## MgZn2Te3 in Imm2, no. 44, temperature: 300, mass of: Te, mass: 79.0
Boltzmann equation in r2SCAN+rVV10, with Te's mass set to 79 results
relative coherence contribution to the lattice thermal conductivity at room temperature (BTE, r2SCAN, one element's mass changed): 0.83 %
four-phonon contribution to the total scattering rate of heat-carrying phonons at room temperature with one element's mass modified (BTE, r2SCAN): 16.2 %
phonon MFP at 50% κ_L accumulation at room temperature from the r2SCAN BTE with the atomic mass of one element modified: 207.7 nm
BTE-calculated LTC along the a axis at room temperature using r2SCAN with one element assigned a different mass: 11.27 W m⁻¹ K⁻¹
b-direction κ_ph at room temperature from the Peierls–Boltzmann equation at the r²SCAN level, with one element assigned a different atomic mass: 10.06 W m⁻¹ K⁻¹
c-axis lattice thermal conductivity at room temperature from the Boltzmann transport equation in r2SCAN with the atomic mass of one element altered: 10.13 W m⁻¹ K⁻¹